DFT results

Crystal & System & Functional & Remark & Mean bond distance of the stretching bonds [Å] \\
\hline
amorphous InGaZnO₄ with a surface OH density of 6.9 nm⁻² & band of the antisymmetric Si-O stretch of O bonded to Ga and Si (mixed with the Ga-O stretch of O bonded to Ga and Si; one mode per cell) at the reacting site after the step O-H* + O-SiH3* → (O)2SiH2* + H2 (earlier: SiH3(NiPr2) binds at O-H and loses NiPr2 as HNiPr2), A_cell = 1.2 nm² & PBEsol & one small patch, and a learned potential made the glass; the product may have lower forms & 1.641 \\